Computed values

Rb2AsOF5 (space group I4mm, no. 107) by PBEsol => electron effective mass 0.86 m_0
Cs3KNa2P3H3 (space group R3, no. 146) by mTASK => electron effective mass 0.65 m_0
AuCuAl2Te4 (space group C2) by PBEsol => electron effective mass 0.08 m_0
Nb4Co3IrPb4 (space group P-43m, no. 215) by PBEsol => electron effective mass 1.13 m_0
Hf2Pt2S3Se5 (space group Cm) by optB88-vdW (remark: doubtful) => electron effective mass 0.36 m_0
LuBiO4 (space group I41/a) by r2SCAN => electron effective mass 0.30 m_0
ordered Hg0.75Zn0.25S (space group Cm, no. 8) by HSE06 => electron effective mass 0.09 m_0
MgHg2Te3 (space group Cmc21) by HSE06 => electron effective mass 0.09 m_0
LuScTaNbO8 (space group P2, no. 3) by mBJ (remark: doubtful) => electron effective mass 2.90 m_0
CoAsO4 (space group C2/m, no. 12), sheet, 1 monolayer by rVV10 => electron effective mass 0.89 m_0
AlGa2S3 (space group Cm) by r2SCAN (remark: doubtful) => electron effective mass 0.37 m_0
InAl3P2Sb2 (space group Cm) by PBEsol (remark: doubtful: the gap is so narrow that the bands may be inverted) => electron effective mass 0.10 m_0